1. YPaO₄(110) (space group #141), 3.8 Å film: r²SCAN0 valence band maximum below the vacuum level 6.85 eV
2. wurtzite ZnTe(101̄0) (space group #186), 11.3 Å film: DFT (PBE) valence band maximum below the vacuum level 5.21 eV; vs measured: ZnTe (F-43m): ionisation energy 5.79 eV